Computed values

CH<sub>3</sub>NHCH<sub>2</sub> on Co(0001) | optB88-vdW//rev-vdW-DF2 (remark: the same calculation in rev-vdW-DF2 missed its lab check) | formation energy taking CH<sub>4</sub>(g), NH<sub>3</sub>(g) and H<sub>2</sub>(g) as reference states: 1.33 eV
cadmoselite (CdSe), P replacing Cd, μ<sub>i</sub> = μ<sub>i</sub>(pure element) for every species | rev-vdW-DF2 with HSE06 band edges (remark: not checked against measurements) | formation energy ΔE<sub>f</sub> with the Fermi level at the center of the bandgap: 2.28 eV | lowest-formation-energy charge state at midgap: 1 e
atomic H adlayer on the Ni/Si-terminated NiSi(010) surface (b < a < c), A = 1.16 nm² | rev-vdW-DF2 (remark: the surface itself rearranges; at best metastable in rev-vdW-DF2; may be far too high, as forms that rebuild the surface were set aside) | work function Φ at 20.8 nm⁻²: 4.56 eV | q<sub>Bader</sub> per adsorbate (average, 20.8 nm⁻²): -0.42 e
HfO2/SiO2 on Si0.75Ge0.25(001) strained to Si, Si atom (bonded to 3 O at 1.62 to 1.67 Å and 1 Si at 2.52 Å; 1.4 Å from the defect's centre; 2.4 Å into the amorphous SiO2 from the Si0.75Ge0.25/SiO2 interface at the channel's upper face) at an O vacancy (charge 0; 2.2 Å into the amorphous SiO2 from the Si0.75Ge0.25/SiO2 interface at the channel's upper face) in a stack | HSE06 ΔSCF (remark: atoms' shifts narrowly missed their lab check; one small model of the interface; the alloy is an ordered stand-in; the frozen core made Si's shifts 12% too large in test molecules; includes this model's interface dipole) | Si 2p core-level shift relative to the mean binding energy inside defect-free Si<sub>0.75</sub>Ge<sub>0.25</sub>: 3.18 eV
β-Si<sub>3</sub>N<sub>4</sub>(0001) surface with 6.0 NH<sub>2</sub>/nm² and 6.0 NH/nm², reaction N-H* + Si2H6 → N-SiH3* + SiH4 (first ligand exchange), surface supercell of 1.50 nm² | rev-vdW-DF2//r2SCAN+rVV10 (remark: r2SCAN+rVV10 missed its lab check on barriers) | activation barrier from the adsorbed state: 1.24 eV | relative energy of the transition state (zero = separated reactants): 0.99 eV | E<sub>a</sub>,rev (from adsorbed products): 1.81 eV | energetic span δE, max(E<sub>j</sub> − E<sub>i</sub>) with state j after state i, desorption included: 1.24 eV
the aqueous equilibrium [Ga(H2O)6]³⁺ + NH3 ⇌ [Ga(NH3)(H2O)5]³⁺ + H2O | r2SCAN-D4/SMD//B3LYP-D4 with 12 explicit outer waters (remark: the same calculation in ωB97M-V/SMD missed its lab check; the method's mean absolute error on like measurements is 1.9 log units) | log10 of the association constant at 25 °C: 4.4
gaseous Zr(vinyl)4⁻, doublet, anion of: tetravinylzirconium | ωB97X-D3(BJ) | Hirshfeld charge on Zr: 0.58 e | Hirshfeld charge on each vinyl ligand: -0.40 e | Hirshfeld spin population on the Zr atom: 0.58 | Hirshfeld spin population on each vinyl ligand: 0.10
a-InGaZnO<sub>4</sub> at a low density of 5.24 g/cm³, In atom (bonded to 6 O; 2.82 Å from the defect) at interstitial H (charge -1; as a hydroxyl; nearest metals In at 2.5 Å, In at 2.7 Å, Zn at 2.8 Å, In at 2.8 Å and In at 3.1 Å) | DFT-r2SCAN (remark: not checked against measurements; a learned potential made the glass; metals trap two of the electrons, and in HSE06 such forms are almost never as stable as charge +1; includes a lasting rearrangement of the glass; without the cell's charged background, about 0.2 eV higher per unit of positive charge; with the core hole its sign may differ) | initial-state In 1s binding energy relative to the average for indium in the defect-free film: 0.04 eV | In 1s binding energy shift without final-state effects, relative to the same atom in the absence of the defect: 0.32 eV
cubic C in Fd-3m, compressed along the [100] axis, cell otherwise free to relax | DFT-r2SCAN | [010] lateral strain at a longitudinal compressive strain of 24%: 7.3 % | [010] lateral strain at a longitudinal compressive strain of 26%: 8.6 % | [010] lateral strain at a longitudinal compressive strain of 28%: 10.0 % | [010] lateral strain at a longitudinal compressive strain of 30%: 11.5 %
O_i in a-In-Ga-Zn-O (In:Ga:Zn = 2:1:1), at a site where it rests at charge 0 as a peroxide ion, with O bonded to Ga at 1.87 Å, In at 2.22 Å, and O bonded to Zn at 2.12 Å, In at 2.13 Å, In at 2.50 Å | DFT-HSE06 (remark: a learned potential made the glass; not checked against measurements, and a related check on crystals missed; a single hole may be bound too weakly; one site in one model; includes a lasting rearrangement of the glass) | acceptor level (0/−1) below E<sub>c</sub>: 0.69 eV | double acceptor level (−1/−2) below E<sub>c</sub>: 1.31 eV | acceptor level (0/−1) above E<sub>v</sub>: 1.77 eV | double acceptor level (−1/−2) above E<sub>v</sub>: 1.15 eV
free pair of neutral magnesium and palladium atoms, collision: head-on, energy: CM frame, electronic state: lowest found | scalar-relativistic ωB97M-V (remark: not checked against measurements) | distance of closest approach at 1 eV: 1.816 Å | distance of closest approach at 3 eV: 1.687 Å | distance of closest approach at 10 eV: 1.476 Å | distance of closest approach at 30 eV: 1.248 Å | distance of closest approach at 100 eV: 0.987 Å | distance of closest approach at 300 eV: 0.740 Å
aqueous reaction H2O2 + [Si(OH)3(OIn(OH)3)]⁻ → [In(OH)3(OOH)]⁻ + Si(OH)4, solutes in molecular (undissociated) form, 1 M in pure water, implicit solvation only | LC-ωPBE-D3(BJ)/SMD//B3LYP-D4 (remark: checked against only a few measurements) | Gibbs free energy of reaction at 25 °C: 25.5 kJ/mol
amorphous In-Ga oxide (In:Ga = 1:2), Ga atom (bonded to 5 O at 1.89 to 1.95 Å), defect-free, quenched sample 1 | DFT-r2SCAN (remark: such values missed their lab check; a learned potential made the glass) | ⁷¹Ga quadrupole coupling C_Q (eQV_zz/h): 17.0 MHz | EFG asymmetry parameter η: 0.53
gaseous ZrS2, name: zirconium disulfide | ωB97X-D3(BJ) | zero-point vibrational energy: 0.079 eV
bare Ru(0001) slab, reaction Ta(NtBu)(NMe2)3 → C10H26N4Ta* + H* (by C-H scission; Ta(NtBu)(NMe2)3 = (tert-butylimido)tris(dimethylamido)tantalum) at a full inhibitor layer of (dimethylamino)trimethylsilane (bound by SiMe3(NMe2) → SiC5H14N* + ½ H2; 1.9 per nm²), 1.57 nm² slab cell, gas phase at 10 Pa | transition-state theory on r2SCAN+rVV10 (remark: not checked against measurements; an unconfirmed saddle; assumes that the H is carried off; the inhibitors move aside, over an unknown barrier; with estimated vibrations) | lg(r<sub>net</sub> / s⁻¹) per site, competing pathways excluded, T = 150 °C: -12.9 | lg(r<sub>net</sub> / s⁻¹) per site, competing pathways excluded, T = 250 °C: -11.8 | lg(r<sub>net</sub> / s⁻¹) per site, competing pathways excluded, T = 350 °C: -11.0
splitting of surface-bound Mo(NH<sub>3</sub>)Cl into surface-bound Mo(NH<sub>2</sub>)Cl and one hydrogen adatom on the (001) face of beta-Mo<sub>2</sub>N terminated by molybdenum and nitrogen | r2SCAN+rVV10//rev-vdW-DF2 (remark: this method puts whole depositions too far uphill; the program warned about an electronic state) | reaction energy E<sub>rxn</sub>, non-interacting separate adsorbates: -1.01 eV
Si, Ag on a lattice site, charge -2, spin 1/2, about C1 symmetry, nucleus: Si with 4 Si at 2.36 to 2.37 Å, 3.85 Å from the atom with the most spin | DFT-HSE06 (remark: the isotropic part lacks core polarization) | smallest-magnitude principal value of the ²⁹Si hyperfine tensor: -28.0 MHz | ²⁹Si principal hyperfine coupling constant (intermediate in magnitude): -28.9 MHz | silicon-29 hyperfine interaction along the principal axis of strongest coupling: -40.8 MHz
rutile TiO2 with 2 Al for Ti and 1 O vacancy in 8 formula units, lowest arrangement found, (110) film at -1% biaxial strain, space group Cm | DD-PBE0 on r2SCAN+rVV10 geometries (remark: not checked against measurements) | calculated band gap: 3.8 eV
polar orthorhombic (Pca21) HfO2 with Sr on 6.25% of the cation sites and compensating vacancies on 3.12% of the O sites, stress-free, one quasi-random Hf30Sr2O62 cell | DFT-HSE06 (remark: not checked against measurements) | polycrystalline bulk modulus in the Hill approximation: 196 GPa | polycrystalline shear modulus in the Hill approximation: 101 GPa
bare TiN(100) slab, reaction HfCp2Me2 → Hf(C5H5)Me2* + C5H5* (HfCp2Me2 = bis(cyclopentadienyl)dimethylhafnium), 1.16 nm² slab cell, gas phase at 10 Pa | transition-state theory on r2SCAN+rVV10 (remark: this method missed its lab check on sticking probabilities; the product can fall back, so it assumes a further step that takes 1 s) | lg(r<sub>net</sub> / s⁻¹) per site, competing pathways excluded, T = 150 °C: -6.1 | lg(r<sub>net</sub> / s⁻¹) per site, competing pathways excluded, T = 250 °C: -5.4 | lg(r<sub>net</sub> / s⁻¹) per site, competing pathways excluded, T = 350 °C: -5.8 | lg(r<sub>net</sub> / s⁻¹) per site, competing pathways excluded, T = 450 °C: -6.9
InAl7N8 in Cm, Sb on Al's site, an ordered alloy, on the 2a site with 4 N neighbours at a mean 1.91 Å | DFT-HSE06 (remark: the host's gap may be too narrow) | acceptor level (0/−1) above E<sub>v</sub>: 4.43 eV | acceptor level (0/−1) below E<sub>c</sub>: 0.12 eV
O vacancy occupied by two H in amorphous In-Ga-Zn oxide with In:Ga:Zn = 5:1:6, mean over sites, Fermi level at the conduction band minimum, against ½O<sub>2</sub> and ½H<sub>2</sub> | HISS (remark: a learned potential made the glass; not checked against measurements) | defect formation energy E^f[X^q] for q = +2: 2.62 eV
Ge on Sn's site beside a vacancy of S in free-standing monolayer 1T-SnS2 | DFT-HSE06 (remark: such sites, shapes and spins missed their lab check) | overall spin moment when the charge is -2: 0.0 μB | d<sub>NN</sub>(Ge–S), q = -2: 2.21 Å | net Bader charge of Ge in the -2 charge state: 1.47 e
Ruddlesden-Popper Sr2TiO4 with 1 Pb for Sr in 4 formula units, stress-free, space group Cm, the ideal Ruddlesden-Popper cell's axes a ≤ b | DFT-PBEsol (remark: not checked against measurements; includes local shifts around the defects) | mean polar displacement Δ_Ti along a: 0.000 Å | average Ti polar off-centering along b: 0.024 Å | average polar displacement of Ti along c: 0.003 Å
TiN(100) (bare) vs. a-Si<sub>3</sub>N<sub>4</sub> (NH<sub>2</sub>: 4.3 nm⁻², NH: 4.3 nm⁻²), initial uptake of RuO4 after the inhibitor pyridine (100 Pa; a layer with a one-molecule gap in each cell wherever it stays), at 10 Pa precursor | transition-state theory on optB88-vdW//r2SCAN+rVV10 (no better than guessing on published processes) (remark: r2SCAN+rVV10 missed its lab check on sticking probabilities; first steps on ideal surfaces, not a film's selectivity; one patch of a glass that a learned potential made; the limits are for a further step that takes 1 s or no time; the slab has a lower form; this approach missed its lab check on selectivity; uptake on TiN(100) may be too high) | lower limit of log10 of the uptake rate on TiN(100) over that on Si<sub>3</sub>N<sub>4</sub> at 350 °C: 6.7 | log10(r_TiN(100)/r_Si<sub>3</sub>N<sub>4</sub>) upper bound (350 °C): 8.4
4H-SiC in P6<sub>3</sub>mc, Cl replacing C, 4H polytype, charge -1, on the C site with 4 Si at 1.88 to 1.90 Å, atom: C with 4 Si at 1.86 to 1.89 Å, 5.4 Å from the defect | HSE06 ΔSCF on r2SCAN geometries (remark: such values missed their lab check) | carbon 1s core-electron binding energy minus its value at the same site in the defect-free lattice: -0.48 eV | ΔE<sub>B</sub>(C 1s) relative to the perfect-crystal C site average: -0.51 eV
the gas-phase reaction Rh(acac)(cod) + H2 → RhH(cod) + Hacac, acac: acetylacetonato, cod: 1,5-cyclooctadiene | PBE0-D3(BJ) (remark: not checked against measurements) | heat of reaction at 298 K (ΔH, negative if exothermic): 165.3 kJ/mol | ΔS<sub>rxn</sub> at 298 K and 1 bar: 91 J/(mol K)
α-cristobalite SiO<sub>2</sub>(101) with 4.9 Q³ silanols/nm², N atom (in C8H12HfNO2; bonded to 2 C and Hf) of the adsorbed product of the step O-Hf(C5H5)(NMe2)2* + HCOOH → O-Hf(C5H5)(NMe2)(O2CH)* + HNMe2 (earlier: HfCp(NMe2)3 binds at O-H and loses NMe2 as HNMe2), adsorbate coverage of 0.61 per nm² | HSE06 ΔSCF on r2SCAN+rVV10 geometries (remark: its lab check passed, but had no case like this; the product may have lower forms) | BE(N 1s) relative to E<sub>vac</sub> of the surface prior to adsorption (single-line experimental calibration): 403.19 eV
Mo-segregated Ru(0001)/3C-SiC(111) coincidence interface, Si-terminated, 1 solute per 0.76 nm², 4:3 surface unit cell match, twist angle 30°, SiC strain 1.4% and 1.4% | DFT-r2SCAN (remark: not checked against measurements; an idealized interface, with no sites tried inside the SiC; includes a transfer of charge that parted faces wouldn't have) | ΔE<sub>seg</sub>^s, bulk Ru substitutional site → SiC fracture surface (negative if segregation is favored): 1.48 eV
homogeneous gas-phase protolytic reaction between Co(CH<sub>2</sub>CHCH<sub>2</sub>)(CO)<sub>3</sub> and HCl producing CoCl(CO)<sub>3</sub> and CH<sub>3</sub>CHCH<sub>2</sub> | PW6B95-D3(BJ)//ωB97X-D3(BJ) (remark: the same calculation in ωB97M-V missed its lab check on transition metals' reaction enthalpies) | heat of reaction ΔH at 298 K: -77.2 kJ/mol
C impurity at the fcc Rh Σ9 (221)[1-10] symmetric tilt GB, interstitial, 2.31 solute atoms/nm² | DFT-r2SCAN | nearest-neighbor C-Rh distance (shortest): 1.98 Å | Bader charge of the C solute: -0.50 e | extra boundary-normal displacement of the grains compared with the clean boundary (positive = expansion): 0.10 Å
hexagonal LuAuSi in P-6m2, r2SCAN-optimized geometry | LAK + Boltzmann transport with a constant mean free path (remark: not checked against measurements) | transverse orbital magnetoresistance ratio averaged over three axes for field times mean free path of 100 T nm: 1.4 % | transverse orbital magnetoresistance ratio averaged over three axes for field times mean free path of 1000 T nm: 77 % | orbital contribution to the longitudinal magnetoresistance at Bλ = 100 T nm, averaged over x, y and z: 0.17 % | orbital contribution to the longitudinal magnetoresistance at Bλ = 1000 T nm, averaged over x, y and z: 3.2 %